Crystal  Symmetry  Functional  Result
Ca2La2Co  P4/mmm  DFT (r2SCAN)  plasma frequency 2.71 eV; rms Fermi velocity 3.40 ×10⁵ m/s; resistivity times mean free path 25.1 ×10⁻¹⁶ Ω m²
U₂Os₂Zn  Immm, orthorhombic  DFT (r2SCAN)  plasma frequency 3.19 eV; rms Fermi velocity 2.28 ×10⁵ m/s; resistivity times mean free path 13.8 ×10⁻¹⁶ Ω m²; lowest plasma frequency 2.84 eV; highest plasma frequency 3.51 eV; resistivity times mean free path along best axis 13.0 ×10⁻¹⁶ Ω m²
YRh₅As₂  Immm, orthorhombic  DFT (r2SCAN)  plasma frequency 3.49 eV; rms Fermi velocity 3.48 ×10⁵ m/s; resistivity times mean free path 15.2 ×10⁻¹⁶ Ω m²; lowest plasma frequency 3.16 eV; highest plasma frequency 3.91 eV; resistivity times mean free path along best axis 13.2 ×10⁻¹⁶ Ω m²
MgRhPdGe  F4̄3m, cubic  DFT (r2SCAN)  plasma frequency 5.74 eV; rms Fermi velocity 5.33 ×10⁵ m/s; resistivity times mean free path 8.64 ×10⁻¹⁶ Ω m²
Ba₈In₃  Pm3̄m, cubic  DFT (r2SCAN)  plasma frequency 1.48 eV; rms Fermi velocity 2.77 ×10⁵ m/s; resistivity times mean free path 68.1 ×10⁻¹⁶ Ω m²
Y₅Mg₄Ag  P4/mmm, tetragonal  DFT (r2SCAN)  plasma frequency 3.13 eV; rms Fermi velocity 3.40 ×10⁵ m/s; resistivity times mean free path 18.5 ×10⁻¹⁶ Ω m²; lowest plasma frequency 3.08 eV; highest plasma frequency 3.15 eV; resistivity times mean free path along best axis 17.7 ×10⁻¹⁶ Ω m²
Ta₂Co₂Au  P4/mbm, tetragonal  DFT (r2SCAN)  plasma frequency 3.05 eV; rms Fermi velocity 2.98 ×10⁵ m/s; resistivity times mean free path 17.4 ×10⁻¹⁶ Ω m²; lowest plasma frequency 2.57 eV; highest plasma frequency 3.85 eV; resistivity times mean free path along best axis 12.5 ×10⁻¹⁶ Ω m²
Sc₆AsP₃S₂  C2/m, monoclinic  DFT (r2SCAN)  plasma frequency 4.27 eV; rms Fermi velocity 6.88 ×10⁵ m/s; resistivity times mean free path 19.1 ×10⁻¹⁶ Ω m²; lowest plasma frequency 4.09 eV; highest plasma frequency 4.37 eV; resistivity times mean free path along best axis 18.1 ×10⁻¹⁶ Ω m²
TiCo₆As₄  P6̄m2, hexagonal  DFT (r2SCAN)  plasma frequency 1.84 eV; rms Fermi velocity 2.11 ×10⁵ m/s; resistivity times mean free path 34.2 ×10⁻¹⁶ Ω m²; lowest plasma frequency 1.34 eV; highest plasma frequency 2.56 eV; resistivity times mean free path along best axis 17.8 ×10⁻¹⁶ Ω m²
La₅Ag₂Au₅  C2/m, monoclinic  DFT (r2SCAN)  plasma frequency 2.95 eV; rms Fermi velocity 3.72 ×10⁵ m/s; resistivity times mean free path 22.6 ×10⁻¹⁶ Ω m²; lowest plasma frequency 2.23 eV; highest plasma frequency 3.74 eV; resistivity times mean free path along best axis 14.9 ×10⁻¹⁶ Ω m²
KPtF6  R-3  DFT (r2SCAN)  plasma frequency 0.75 eV; rms Fermi velocity 0.69 ×10⁵ m/s; resistivity times mean free path 64.4 ×10⁻¹⁶ Ω m²; lowest plasma frequency 0.60 eV; highest plasma frequency 0.81 eV; resistivity times mean free path along best axis 55.4 ×10⁻¹⁶ Ω m²
MoNi₆Al  P4/mmm, tetragonal  DFT (r2SCAN)  plasma frequency 2.77 eV; rms Fermi velocity 1.96 ×10⁵ m/s; resistivity times mean free path 15.0 ×10⁻¹⁶ Ω m²; lowest plasma frequency 2.23 eV; highest plasma frequency 3.01 eV; resistivity times mean free path along best axis 12.2 ×10⁻¹⁶ Ω m²
Sr₂Pd₃GaSi₄  P4̄m2, tetragonal  DFT (r2SCAN)  plasma frequency 4.93 eV; rms Fermi velocity 7.12 ×10⁵ m/s; resistivity times mean free path 14.7 ×10⁻¹⁶ Ω m²; lowest plasma frequency 3.33 eV; highest plasma frequency 5.56 eV; resistivity times mean free path along best axis 11.8 ×10⁻¹⁶ Ω m²
YAgInSn  Pmmm, orthorhombic  DFT (r2SCAN)  plasma frequency 5.63 eV; rms Fermi velocity 9.58 ×10⁵ m/s; resistivity times mean free path 15.5 ×10⁻¹⁶ Ω m²; lowest plasma frequency 5.32 eV; highest plasma frequency 5.78 eV; resistivity times mean free path along best axis 13.7 ×10⁻¹⁶ Ω m²
YSc₄Sb₅  Immm, orthorhombic  r2SCAN+rVV10  plasma frequency 2.60 eV; rms Fermi velocity 6.96 ×10⁵ m/s; resistivity times mean free path 51.6 ×10⁻¹⁶ Ω m²; lowest plasma frequency 2.59 eV; highest plasma frequency 2.61 eV; resistivity times mean free path along best axis 51.3 ×10⁻¹⁶ Ω m²
YPt6Sb  P4/mmm  DFT (r2SCAN)  plasma frequency 2.75 eV; rms Fermi velocity 3.58 ×10⁵ m/s; resistivity times mean free path 28.5 ×10⁻¹⁶ Ω m²; lowest plasma frequency 2.73 eV; highest plasma frequency 2.80 eV; resistivity times mean free path along best axis 28.0 ×10⁻¹⁶ Ω m²
Ni₅GeSe₂  I4/mmm, tetragonal  r2SCAN+rVV10  plasma frequency 2.97 eV; rms Fermi velocity 3.44 ×10⁵ m/s; resistivity times mean free path 20.7 ×10⁻¹⁶ Ω m²; lowest plasma frequency 0.75 eV; highest plasma frequency 3.60 eV; resistivity times mean free path along best axis 14.2 ×10⁻¹⁶ Ω m²
CrFe₂Ru  P4/mmm, tetragonal  DFT (r2SCAN)  plasma frequency 5.20 eV; rms Fermi velocity 3.72 ×10⁵ m/s; resistivity times mean free path 7.43 ×10⁻¹⁶ Ω m²; lowest plasma frequency 5.18 eV; highest plasma frequency 5.24 eV; resistivity times mean free path along best axis 7.05 ×10⁻¹⁶ Ω m²
SmIrGe₂  Immm, orthorhombic  DFT (r2SCAN)  plasma frequency 3.13 eV; rms Fermi velocity 4.85 ×10⁵ m/s; resistivity times mean free path 26.1 ×10⁻¹⁶ Ω m²; lowest plasma frequency 2.16 eV; highest plasma frequency 4.43 eV; resistivity times mean free path along best axis 13.4 ×10⁻¹⁶ Ω m²
TiCrCo  Imma, orthorhombic  DFT (r2SCAN)  plasma frequency 3.42 eV; rms Fermi velocity 2.75 ×10⁵ m/s; resistivity times mean free path 12.0 ×10⁻¹⁶ Ω m²; lowest plasma frequency 3.37 eV; highest plasma frequency 3.50 eV; resistivity times mean free path along best axis 11.4 ×10⁻¹⁶ Ω m²
Y2Ni2Te  P-6m2  DFT (r2SCAN)  plasma frequency 2.94 eV; rms Fermi velocity 2.78 ×10⁵ m/s; resistivity times mean free path 19.9 ×10⁻¹⁶ Ω m²; lowest plasma frequency 1.15 eV; highest plasma frequency 3.50 eV; resistivity times mean free path along best axis 14.2 ×10⁻¹⁶ Ω m²
BaAg₂Sb₂  P4/nmm, tetragonal  r2SCAN+rVV10  plasma frequency 4.17 eV; rms Fermi velocity 7.30 ×10⁵ m/s; resistivity times mean free path 22.5 ×10⁻¹⁶ Ω m²; lowest plasma frequency 1.98 eV; highest plasma frequency 4.91 eV; resistivity times mean free path along best axis 16.7 ×10⁻¹⁶ Ω m²
TaIr₅Al₄  P4/mmm, tetragonal  DFT (r2SCAN)  plasma frequency 5.29 eV; rms Fermi velocity 9.20 ×10⁵ m/s; resistivity times mean free path 16.9 ×10⁻¹⁶ Ω m²; lowest plasma frequency 5.03 eV; highest plasma frequency 5.41 eV; resistivity times mean free path along best axis 15.5 ×10⁻¹⁶ Ω m²
Bi₅S₈  F4̄3m, cubic  r2SCAN+rVV10  plasma frequency 0.57 eV; rms Fermi velocity 1.25 ×10⁵ m/s; resistivity times mean free path 250 ×10⁻¹⁶ Ω m²; spin polarisation of current -63 %
In₃Sb  P6₃/mmc, hexagonal  r2SCAN+rVV10  plasma frequency 5.19 eV; rms Fermi velocity 9.61 ×10⁵ m/s; resistivity times mean free path 18.8 ×10⁻¹⁶ Ω m²; lowest plasma frequency 4.46 eV; highest plasma frequency 6.41 eV; resistivity times mean free path along best axis 13.6 ×10⁻¹⁶ Ω m²
Y₄ScMg  P4/mmm, tetragonal  DFT (r2SCAN)  plasma frequency 2.52 eV; rms Fermi velocity 2.76 ×10⁵ m/s; resistivity times mean free path 23.2 ×10⁻¹⁶ Ω m²; lowest plasma frequency 1.54 eV; highest plasma frequency 2.88 eV; resistivity times mean free path along best axis 18.1 ×10⁻¹⁶ Ω m²
BaCaSn₃  P4₂/mmc, tetragonal  DFT (r2SCAN)  plasma frequency 3.17 eV; rms Fermi velocity 6.11 ×10⁵ m/s; resistivity times mean free path 32.1 ×10⁻¹⁶ Ω m²; lowest plasma frequency 2.84 eV; highest plasma frequency 3.74 eV; resistivity times mean free path along best axis 24.8 ×10⁻¹⁶ Ω m²
Tb₂Re₃Si₅  P4/mnc, tetragonal  DFT (r2SCAN)  plasma frequency 1.96 eV; rms Fermi velocity 2.62 ×10⁵ m/s; resistivity times mean free path 36.5 ×10⁻¹⁶ Ω m²; lowest plasma frequency 1.21 eV; highest plasma frequency 2.93 eV; resistivity times mean free path along best axis 17.6 ×10⁻¹⁶ Ω m²
La₃CoAl₃Ge₂  P6̄2m, hexagonal  DFT (r2SCAN)  plasma frequency 2.05 eV; rms Fermi velocity 3.47 ×10⁵ m/s; resistivity times mean free path 42.8 ×10⁻¹⁶ Ω m²; lowest plasma frequency 1.91 eV; highest plasma frequency 2.30 eV; resistivity times mean free path along best axis 33.4 ×10⁻¹⁶ Ω m²
CaNiAs₂  I4̄m2, tetragonal  DFT (r2SCAN)  plasma frequency 4.97 eV; rms Fermi velocity 6.06 ×10⁵ m/s; resistivity times mean free path 12.4 ×10⁻¹⁶ Ω m²; lowest plasma frequency 4.54 eV; highest plasma frequency 5.74 eV; resistivity times mean free path along best axis 10.2 ×10⁻¹⁶ Ω m²
Ba₂PtAu  P2₁/m, monoclinic  DFT (r2SCAN)  plasma frequency 3.71 eV; rms Fermi velocity 5.54 ×10⁵ m/s; resistivity times mean free path 21.1 ×10⁻¹⁶ Ω m²; lowest plasma frequency 3.29 eV; highest plasma frequency 3.98 eV; resistivity times mean free path along best axis 19.1 ×10⁻¹⁶ Ω m²
LaCo₂Cu  R3̄m, rhombohedral  DFT (r2SCAN)  plasma frequency 3.27 eV; rms Fermi velocity 3.09 ×10⁵ m/s; resistivity times mean free path 16.1 ×10⁻¹⁶ Ω m²; lowest plasma frequency 2.51 eV; highest plasma frequency 3.59 eV; resistivity times mean free path along best axis 14.5 ×10⁻¹⁶ Ω m²